Si(111)–OH (one OH per topmost Si) after Cl substitution at 7.8 sites per nm², surface area of 1.15 nm² per cell
functional: r²SCAN+rVV10
remark: from a provisional projection
mean ICOHP of the intact back bonds to Si before the modification (surface Si bonded to 1 Cl of the added atoms): -5.62 eV
mean ICOHP of the intact back bonds to Si after the modification (surface Si bonded to 1 Cl of the added atoms): -5.52 eV

a rearranged form of amorphous Si3N4 with F and NH, after adsorbing 5.2 HF per nm², 1.16 nm² cell
functional: r²SCAN+rVV10
remark: a rebuilt layer, which a real surface needn't reach; from a provisional projection; one patch of a glass that a learned potential made
mean ICOHP of the intact back bonds to Si before the modification (surface N bonded to 1 H of the added atoms): -7.86 eV
mean ICOHP of the intact back bonds to Si after the modification (surface N bonded to 1 H of the added atoms): -8.31 eV